Computed values

formula; symmetry; system; functional; remark; result; observed
Ba24Si7O36(PO4); I-4m2; (112) surface plane; DFT-r2SCAN; -; surface energy 0.7 J/m2; -
Mg4NiPb (013) surface; Immm; no spin; DFT-r2SCAN; -; work function 3.5 eV; -
YCo2Si2; I4/mmm; -; r²SCAN with the RPA's correction; -; mean energy of a set of vacancies with the RPA's correction 2.38 eV; -
LiPd4Au4 (301) surface; I4/mmm; -; DFT-r2SCAN; -; "adsorption energy of OH by r2SCAN 0.15 eV; adsorption energy of OOH by r2SCAN 3.63 eV; adsorption energy of OH less that of OOH by r2SCAN -3.478 eV"; -
Cu2HgSnTe2Se2; C2; -; DFT-HSE06; -; "theoretical least direct gap 0.37 eV; theoretical band gap with spin-orbit coupling 0.24 eV"; -
InSn2I5; I4/mcm; -; DFT-r2SCAN; -; formation energy -0.5 eV/atom; -
Zr5Sb3S; P63/mcm; -; RPBE; -; adsorption energy of CO by RPBE -1.814 eV; -
hafnium dodecaboride; Fm-3m; -; r²SCAN+rVV10; -; theoretical band gap 0.0 eV; -
Mg8V5O16; C2/m; -; r²SCAN+U; -; theoretical band gap 0.8 eV; -
Tl24SrZn7Cl40; I-4m2; -; HSEsol; -; volume 28 Å³/atom; -
Ag2HgGeSeS3; Cm; -; r²SCAN+rVV10; -; "elongation of the equilibrium shape 1.08; flatness of the equilibrium shape 1.042; share of the equilibrium shape on its main form of face 29 %; sphericity of the equilibrium shape 0.93"; -
Ag2GeS3; Cmc21; -; DFT-r2SCAN; -; "density 4.76 g/cm³; energy above competing phases 5 meV/atom; cohesive energy 3.36 eV/atom"; density 4.828 g/cm³ (orthorhombic, calculated from lattice parameters, X-ray)
Pt2NiSi; Pnma; -; DFT-r2SCAN; -; formation energy -0.5 eV/atom; -
In2Sn2O7 (100) surface; Fd-3m; -; DFT-r2SCAN; "a learned potential puts a cut that couldn't be used 0.48 J/m² lower; the crystal distorts in a learned potential"; "semilocal electron affinity 5.41 eV; semilocal ionisation energy 6.55 eV"; -
Ag2P3; C2/m; -; DFT-r2SCAN; -; theoretical band gap 0.6 eV; -
cubic magnesium antimonide; -; -; r²SCAN+rVV10; -; formation energy -0.5 eV/atom; Mg3Sb2 (P-3m1): formation enthalpy -68 kcal/mol